| crystal | system | method | remark | result |
|---|---|---|---|---|
| MoI3–I bond-breaking step MoI4* → MoI3* + I* on Si-terminated t-MoSi2(112) with 6.5 CH3 nm⁻² preadsorbed | supercell area of 1.24 nm² | harmonic transition-state theory on optB88-vdW//rev-vdW-DF2 | the same calculation in rev-vdW-DF2 missed its lab check on clean surfaces' barriers; the layer has a lower arrangement that the search missed; the barrier may be far too high, as the path may not begin at the reactant's lowest pose; the surface itself rearranges; the layer rearranges into a higher form than its reference, and a lower one may exist; close to its periodic image, so may depend on the cell's size; may include a further rebuilding of the surface; getting through the layer probably has a higher barrier; may be too fast, as any rise to the separated fragments isn't counted | log10 of the reaction probability per collision from the gas (300 °C, if the layer doesn't block it) -10.7 |
| reaction Ru(CH2CHCHCH2)(PhEt)* → Ru(PhEt)* + CH2CHCHCH2* on Ru(10-15) precovered with 1.2 PhEt per nm² | 1.69 nm² cell, PhEt: ethylbenzene | harmonic transition-state theory on optB88-vdW//rev-vdW-DF2 | the same calculation in rev-vdW-DF2 missed its lab check on clean surfaces' barriers; the barrier may be too high, as the path starts above the reactants' lowest state; the saddle has no imaginary mode on a rigid slab; may be too fast, as any rise to the separated fragments isn't counted | log10 of the reaction probability per collision from the gas (300 °C, if the layer doesn't block it) 0.0 |
| reaction AlCpI2* → AlCpI* + I* on Al/Cu-terminated η2-CuAl(001) (axes b < c < a) | - | harmonic transition-state theory on optB88-vdW//rev-vdW-DF2 | the same calculation in rev-vdW-DF2 missed its lab check on barriers; the barrier may be too low, as DFT didn't follow the whole path | log10 of the reaction probability per collision from the gas (300 °C) 0.0 |
| dissociation of SiCl4* into SiCl3* and Cl* on the Si-terminated (112) surface of tetragonal WSi2 precovered with 4.8 Cl atoms/nm² | supercell area of 1.24 nm² | harmonic transition-state theory on RPBE//rev-vdW-DF2 | the barrier may be too high, as the path starts above the reactants' lowest state; the surface itself rearranges; the layer rearranges into a higher form than its reference, and a lower one may exist | log10 of the reaction probability per collision from the gas (300 °C, if the layer doesn't block it) -31.8 |